First-principles data

SnPbGe2 (space group Cm) by GGA-PBEsol => cell volume per atom 29.8 Å³ per atom